With r²SCAN+rVV10, we obtain for a (010) slab of PdSnSe2 in #31 a work function of 5.16 eV. Measurements on Zn2GeO4 (R-3) find a band gap of 4.68 eV and a density of 4.823 g/cm³. Calculations on Zn2GeO4 in #62 with HSE06 yield a calculated least direct gap of 4.03 eV, a density of 4.74 g/cm³ and an energy above competing phases of 28 meV/atom. Calculations on Cr8O21 in P1 with r²SCAN+U yield a bulk modulus of 27 GPa. Calculations on AlVMoO7 in #62 with r²SCAN+U yield an energy of formation of -2.43 eV/atom.